{"formula": "hydroxylated α-cristobalite SiO2(101) (single silanols, 4.9 OH/nm²)", "case": "reaction Zr-O-H* + SiMe3(NMe2) → Zr-O-SiMe3* + HNMe2 (next cycle's ligand exchange; following O-H* + ZrCl4 → O-ZrCl3* + HCl and then O-ZrCl3* + H2O → O-ZrCl2(OH)* + HCl and then O-ZrCl2(OH)* + H2O → O-ZrCl(OH)2* + HCl and then O-ZrCl(OH)2* + H2O → O-Zr(OH)3* + HCl; the grafted Zr is bonded to one O and one OH of the surface), 1.63 nm² cell", "xc": "RPBE//r²SCAN+rVV10", "remark": "not checked against measurements", "E_ads before reaction (negative = bound) [eV]": 0.27, "reaction energy with reactants and products at infinite separation [eV]": -0.83, "reaction energy from separated reactants to separated products at the most favorable site found [eV]": -0.65, "reaction energy from isolated reactants to adsorbed products (before desorption) [eV]": -0.46, "gaseous product desorption energy [eV]": -0.36}